DFT results

DFT (PBEsol) run on TaCrN₂ in P-6 finished: volume = 10.0 Å³ per atom
DFT (PBEsol) run on magnesium metagermanate in R32, (0001) plane strained biaxially by +1.2% finished: lattice constant a = 5.072 Å, lattice constant c = 13.27 Å, density = 4.882 g/cm³, mean distance to the nearest neighbour = 1.943 Å, shortest distance from Mg to its first shell of neighbours = 1.994 Å, longest distance from Mg to its first shell of neighbours = 2.200 Å [expt.: unstrained MgGeO3 (ilmenite, R-3): density 4.97 g/cm³]
DFT (PBEsol) run on HfZrCN in P3m1, +2.4% uniaxial strain along [1-100], other dimensions held finished: density of states within about 0.2 eV of the Fermi level = 0.335 states/eV per atom, mean Fermi velocity = 4.892 10⁵ m/s, energy relative to the unstrained cell = 9.912 meV/atom, uniaxial stress, positive in tension = 10.91 GPa
DFT (PBEsol) run on TiMoC in P3m1 finished: energy of formation = -0.52 eV per atom